Formula  Space group  System  Method  Remark  Surface formation energy [J m⁻²]
Ge5Na3O14Ta (11-21)  P321, No. 150  -  r²SCAN  may be polar  1.1
zinc-blende BP (211)  -  -  r²SCAN  may be polar  2.5
Mg3O4Zn (01-18)  R-3m, No. 166  -  r²SCAN  -  1.0
SeSn3 (111)  Pmm2, No. 25  -  r2SCAN+rVV10  -  0.6
As2Ca (101)  P2_1/m, No. 11  -  r2SCAN+rVV10  -  0.7
Mg2NiRhAs2  Pmn21  (010) surface, no spin  r²SCAN  -  1.0
Ba2Al8S13  Pm  (010) surface  r²SCAN  -  0.7
Sb7Te (10-17)  R-3m, No. 166  -  r2SCAN+rVV10  -  0.3
R-Nb2O5  C2/m  (100) surface  r²SCAN  -  0.8
Cl3La3O6W (21-30)  P6_3/m, No. 176  -  r²SCAN  -  0.6
V2Se9  C2/c  (010) surface  r2SCAN+rVV10  -  0.2
Ge3LuSc2 (103)  Cmcm, No. 63  -  r²SCAN  -  1.1
B12Ba2KNaSe2 (001)  I-4m2, No. 119  -  r²SCAN  -  0.4
Li2Mg2Hg3Al2S9  P1  (1-10) surface  r2SCAN+rVV10  -  0.6
Hf2TaO2N3  Cmcm  (010) surface  r²SCAN  -  1.3
InRh3Te2S3  P212121  (001) surface  r2SCAN+rVV10  may be polar  1.0